Calculated properties

[WC] cotunnite-type SrH2 [Pnma], -2.4% biaxial strain in the (001) plane: m_e* = 0.54 m0
[SevenNet-l3i5 (machine-learned potential)] hexagonal Zn2PCl [P-6m2, #187]: mean atomic volume = 21.4 Å^3/atom
[PBEsol] InAsNi2O6 [R3], on the lattice of InSbNi2O6: average nearest-neighbor distance ⟨d_NN⟩ = 1.965 angstrom, average distance from the As site to its 6 nearest neighbors = 1.914 angstrom
[PBEsol] rhombohedral Tl3AsSe3 [R3m, #160], under +1.5% shear between [1-100] and [11-20]: ΔE vs. the undeformed cell = 0.034 meV per atom, tangential stress = 0.076 GPa
[PBEsol] CdCrS2 [R3m]: mean atomic volume = 22.2 Å^3/atom
[LDA] rhombohedral Sb2S3 [R-3m, #166], under biaxial strain of -0.75% in the (0001) plane: ΔE vs. the undeformed cell = 0.903 meV per atom, mean in-plane normal stress in the tension-positive convention = -0.850 GPa
[PBEsol] MgTiNi2Bi2 [R3m], +2% biaxial strain in the (0001) plane: ΔE vs. the undeformed cell = 8.035 meV per atom, mean in-plane normal stress in the tension-positive convention = 3.460 GPa
[PW91] rhombohedral ScAlO3 [R3c, #161]: Debye temperature Θ_D from the average sound velocity = 776.0 K
[PBEsol] rhombohedral GaInAsSb [R3m, #160]: frequency of the lowest Γ-point optical mode (negative values denote imaginary frequencies) = 41.77 cm-1
[r2SCAN] rhombohedral ZrTi4Nb3N8 [R3m, #160], under an applied pressure of 10 GPa: lattice parameter a = 3.031 angstrom, cell length c = 60.03 angstrom, ρ = 7.024 g/cm3, average nearest-neighbor distance ⟨d_NN⟩ = 2.127 angstrom, distance from niobium to the closest atom in its first coordination shell = 2.180 angstrom, d_max from Nb to its first coordination shell = 2.195 angstrom
[RPBE] MnTiO2Br2, sheet: total magnetic moment per atom = 0.83 Bohr magnetons per atom
[GW (G0W0 from PBEsol)] tetragonal LaYGa2O6 [P4/mmm, #123], under an applied pressure of 12 GPa: calculated smallest direct gap = 4.695 eV
[LDA] cubic ScSn3Ge4 [Pm-3m, #221]: formation enthalpy = -0.01 eV/atom
[PET-OMAD-S (machine-learned potential)] high-temperature tetragonal NbPO5, under +6.75% shear between [001] and [100]: ΔE vs. the undeformed cell = 6.676 meV per atom, tangential stress = 2.607 GPa
[B3LYP] hexagonal Ca5As3H [P63/mcm, #193], under biaxial strain of +2% in the (0001) plane: calculated smallest direct gap = 1.514 eV
[r2SCAN] tetragonal SnGe3 [P-4m2, #115], +2% axial strain along [110] at fixed cross-section: calculated band gap = 0.00 eV